{"compound": "Cs2TeBr4I2", "space_group": "I4/mmm", "method": "DFT (PBEsol)", "volume [Å³ per atom]": 38}
{"compound": "Ba2ScAsO6", "space_group": "Fm-3m", "method": "WC", "calculated smallest direct gap [eV]": 2.878}
{"compound": "MnCo2Ni2", "space_group": "C2/m", "method": "DFT (PBEsol)", "Poisson's ratio (Hill average)": 0.198, "longitudinal speed of sound in a polycrystal [km/s]": 5.404, "transverse speed of sound in a polycrystal [km/s]": 3.317, "elastic Debye temperature [K]": 497.8}
{"compound": "MoSi2-type Au2Al", "space_group": "I4/mmm", "system": "ε_biax = +1% in the (001) plane", "observed": "unstrained Au2Al (phase not stated): band gap 0 eV (metallic, no gap)", "method": "PBEsol+SOC", "calculated band gap [eV]": 0.0}
{"compound": "HgSc2Se2Te2", "space_group": "C2", "system": "in the HgGa2Se2Te2 lattice", "method": "DD-r2SCANH", "calculated smallest direct gap [eV]": 2.296}
{"compound": "Co2SiGe2", "space_group": "P-3m1", "method": "HSE12s+SOC", "density of states within about 0.2 eV of the Fermi level [states/eV per atom]": 0.244}
{"compound": "YLuCuO2", "space_group": "I4mm", "method": "HSE06 hybrid DFT", "remark": "without LO-TO splitting", "highest zone-center phonon frequency [cm⁻¹]": 549}
{"compound": "Ti4CoCuAl4", "space_group": "Amm2", "method": "SevenNet-l3i5 (machine-learned potential)", "shear modulus (Hill average) [GPa]": 39.29, "Young's modulus (Hill average) [GPa]": 106.6, "highest zone-centre vibration of the computed cell [cm⁻¹]": 342.5, "energy of mixing from Ti2CoAl2 and Ti2CuAl2 in the I4mm structure [meV/atom]": 10.47, "Poisson's ratio (Hill average)": 0.357, "longitudinal speed of sound in a polycrystal [km/s]": 6.094}
{"compound": "ordered InTe0.5Se0.5", "space_group": "Cm", "system": "uniaxial [010] strain of +3%", "method": "HISS+SOC", "calculated band gap [eV]": 1.0}
{"compound": "Y2Se3", "space_group": "R-3c", "system": "in the La2Se3 lattice", "method": "DFT (PBEsol)", "static dielectric constant": 26}
{"compound": "Ca2AgCuP2", "space_group": "P-6m2", "method": "r2SCAN meta-GGA", "formation energy [eV per atom]": -0.9}
{"compound": "La2AgNiSb2", "space_group": "P-6m2", "method": "PET-OMat-S (machine-learned potential)", "elastic constant C44 [GPa]": 39.15, "Poisson's ratio (Hill average)": 0.304, "longitudinal speed of sound in a polycrystal [km/s]": 3.879, "transverse speed of sound in a polycrystal [km/s]": 2.059, "elastic Debye temperature [K]": 232.6}